{"formula": "MgPb3Se4", "sg": "P-43m, cubic", "xc": "PBEsol", "remark": "doubtful: the cell is unstable against strain in DFT", "C11 [GPa]": 39.57, "C12 [GPa]": 35.03, "C44 [GPa]": -9.72}
{"formula": "Sc2MnAgC", "sg": "P4/mmm, tetragonal", "xc": "PBEsol", "remark": "not the ground state", "C11 [GPa]": 249.6, "C12 [GPa]": 29.86, "C13 [GPa]": 45.01, "C33 [GPa]": 184.7, "C44 [GPa]": 55.05, "νH": 0.233}
{"formula": "SnZn2SeTe2", "sg": "P3m1, trigonal", "xc": "PET-OMat-S (machine-learned potential)", "C11 [GPa]": 52.14, "C12 [GPa]": 28.97, "C13 [GPa]": 18.26, "C33 [GPa]": 52.50, "C44 [GPa]": -23.76}
{"formula": "Pt2CuAl4", "sg": "I4/mmm, tetragonal", "case": "keeping the Co2CuAl4 lattice", "xc": "r2SCAN", "remark": "doubtful", "C11 [GPa]": 326.9, "C12 [GPa]": 163.1}
{"formula": "RbLiWO4", "sg": "P63, hexagonal", "xc": "PBEsol", "remark": "doubtful: the cell is unstable against strain in DFT", "C11 [GPa]": 35.95, "C12 [GPa]": 14.80, "C13 [GPa]": 13.57, "C33 [GPa]": 52.30, "C44 [GPa]": -20.91}
{"formula": "TiRhAgSn", "sg": "F-43m, cubic", "xc": "HSE06", "remark": "doubtful: the cell is unstable against strain in DFT", "C11 [GPa]": 149.4, "C12 [GPa]": 165.2, "C44 [GPa]": 47.31}
{"formula": "Al2Zr2TeSe", "sg": "P4mm, tetragonal", "xc": "PBEsol", "remark": "doubtful: the cell is unstable against strain in DFT", "C11 [GPa]": 55.01, "C12 [GPa]": 99.51, "C13 [GPa]": 65.33, "C33 [GPa]": 164.0, "C44 [GPa]": 20.43}
{"formula": "lead polonide (PbPo)", "sg": "F-43m, cubic", "xc": "LDA", "remark": "doubtful: the cell is unstable against strain in DFT", "C11 [GPa]": 29.81, "C12 [GPa]": 28.63, "C44 [GPa]": -8.85}
{"formula": "BaPdS3", "sg": "P63/mmc, hexagonal", "xc": "MACE-MPA-0 (machine-learned potential)", "remark": "doubtful: the cell is unstable against strain in DFT", "C11 [GPa]": 68.18, "C12 [GPa]": 49.38, "C13 [GPa]": 26.09, "C33 [GPa]": 63.05, "C44 [GPa]": -5.87}
{"formula": "IrNi3Cu3Al", "sg": "R3m, rhombohedral", "xc": "PET-OMat-S (machine-learned potential)", "C11 [GPa]": 304.9, "C12 [GPa]": 144.5, "C13 [GPa]": 97.74, "C33 [GPa]": 340.2, "C44 [GPa]": 33.38}
{"formula": "PtNiAl2", "sg": "Fm-3m", "xc": "EAM (force field)", "C11 [GPa]": 82.62, "C12 [GPa]": 126.1, "C44 [GPa]": 45.32}
{"formula": "CaHfN2O8", "sg": "P-3, trigonal", "xc": "MACE-MPA-0 (machine-learned potential)", "C11 [GPa]": 88.03, "C12 [GPa]": 57.32, "C13 [GPa]": 47.27, "C33 [GPa]": 102.1, "C44 [GPa]": 2.39}
{"formula": "CuTaF6", "sg": "P42/mcm, tetragonal", "case": "keeping the NaTaF6 lattice", "xc": "r2SCAN", "C11 [GPa]": 53.62, "C12 [GPa]": 14.93, "C13 [GPa]": 15.15, "C33 [GPa]": 45.51, "C44 [GPa]": -7.06}
{"formula": "Ba2Ni3PtP8", "sg": "P-4m2, tetragonal", "xc": "SevenNet-l3i5 (machine-learned potential)", "C11 [GPa]": 104.6, "C12 [GPa]": 111.3, "C13 [GPa]": 73.00, "C33 [GPa]": 130.1, "C44 [GPa]": 34.77}
{"formula": "NbRhAu", "sg": "I4mm, tetragonal", "xc": "MACE-MPA-0 (machine-learned potential)", "C11 [GPa]": 190.6, "C12 [GPa]": 205.5, "C13 [GPa]": 140.6, "C33 [GPa]": 292.9, "C44 [GPa]": 67.78}
{"formula": "Sc3Ni2Cd", "sg": "P4/mmm", "xc": "HSE06", "remark": "doubtful", "C11 [GPa]": 187.4, "C12 [GPa]": 44.02}